DFT-PBEsol gives rubidium cadmium bismuth iodide (RbCdBiI6) in P312 (6 GPa) a volume of 35.6 Å³ per atom.
mBEEF predicts that intermetallic Zr2TaRu6Al3 in Cmmm has a density of states within about 0.4 eV of the Fermi energy of 0.383 states/eV per atom.
DFT-r2SCAN predicts that SiC2N4 in Pn-3m has an E_f of -0.24 eV per atom.
DFT-PBEsol gives intermetallic In4Bi in P-3m1 (uniaxially strained by -1.6% along [1-100]) a frequency of the lowest Γ-point optical mode (negative values denote imaginary frequencies) of 18.83 cm-1.
DFT-PBEsol gives LiCN in Pnma a calculated band-gap energy of 5.61 eV.
RS-DDH gives rubidium sodium indium bromide (Rb2NaInBr4) in P2/m a calculated lowest direct band-gap energy E_dir of 4.918 eV.
DFT (LDA) predicts that Al2CTe in P-4m2 has a calculated band-gap energy of 0.00 eV.
HISS predicts that Ca2Os2Ge2C in C2/m has a frequency of the lowest Γ-point optical mode (negative values denote imaginary frequencies) of 113.0 cm-1.
DFT-r2SCAN gives lanthanum silver oxide (La4Ag2O) in I4/mmm a calculated band-gap energy of 0.00 eV.
rVV10 predicts that Pt5S3Se5Te2 in P3m1 (biaxially strained by -1% in the (0001) plane) has a density of states within about 0.4 eV of the Fermi energy of 0.311 states/eV per atom, a total energy per atom referenced to zero strain of 1.959 meV/atom and an average in-plane stress (tensile positive) of -1.500 GPa.
DFT-r2SCAN predicts that intermetallic CsKAuBi in Ama2 (remark: doubtful) has a reciprocal of the direction-averaged inverse hole effective mass of 1.099 m_e.
MS-PBEl predicts that Na3H2At in I4/mmm has a reciprocal of the direction-averaged inverse hole effective mass of 1.250 m_e.
DFT-r2SCAN predicts that CsYIn2I4Br2 in P1 (uniaxially strained by -1% along [001]) (remark: doubtful: the differences between the cells may be largely numerical noise or rounding) has a calculated lowest direct band-gap energy E_dir of 2.992 eV.
DFT-HSE06 gives MoCu3 in Pmmn a density of states within about 0.2 eV of the Fermi energy of 0.509 states/eV per atom.
WC predicts that MgCd3Se4 in P3m1 has a volume of 28.0 Å³ per atom.
GFN1-xTB (tight binding) predicts that Al2Ga2SbAs3 in Pmm2 (biaxially strained by -0.75% in the (001) plane) (remark: without LO-TO splitting) has a highest optical phonon frequency at Γ of 364 cm-1.